| compound | case | functional | ⁶⁹Ga quadrupole coupling constant [MHz] | η | Voronoi spin population of the atom [electrons] | site-projected net spin of s character (PAW sphere) [electrons] | local p-channel spin population (PAW-sphere projection) [electrons] | atomic d spin population ρ_d (PAW sphere) [electrons] |
|---|---|---|---|---|---|---|---|---|
| alpha-GaN | nearest-neighbor As_N–As_N pair, charge +1, spin 1/2, about Cs symmetry, nucleus: Ga with 3 N at 1.92 to 1.93 Å and 1 As at 2.29 Å, 2.29 Å from the atom with the most spin, mean of 2 alike | hybrid DFT (HSE06) | 19.0 | 0.07 | 0.001 | -0.001 | -0.003 | 0.002 |